Calculated properties

We ran r2SCAN on Nb4InC2Sb (P-6m2) and found that its states at Fermi level with spin-orbit coupling is 0.37 per eV per atom.
We ran r2SCAN on Rb3Na2GaF9 (P-3m1) and found that its magnetisation is 0.051 T and its spin polarisation at Fermi level is -100 %.
When C7H13Cl2Mo2NO6 (P-1) is calculated with r²SCAN+rVV10, the volume is 10.6 Å³ per atom.
We ran r2SCAN on HfZr3Ru4 (R-3m) and found that its states at Fermi level with spin-orbit coupling is 0.21 per eV per atom and its cohesive energy with spin-orbit coupling is 6.66 eV/atom.
When Ba3Bi2FeO9 (P-3m1) is calculated with r²SCAN+U, the states at the Fermi level is 0.077 per eV per atom.
We ran r²SCAN+rVV10 on K2Ce2S5 (Cmce) and found that its formation energy is -1.90 eV per atom.
When Sc2Ti4Al3C3 (C2/c) is calculated with r2SCAN, the mean Bader basin volume (Sc) is 11.3 Å³, the mean Bader basin volume (Ti) is 10.1 Å³, the mean Bader basin volume (Al) is 23.7 Å³ and the mean Bader basin volume (C) is 14.3 Å³.
We ran r2SCAN on V2Co2Ni5 (P-1) and found that its magnetic moment is 0.00 μB per atom.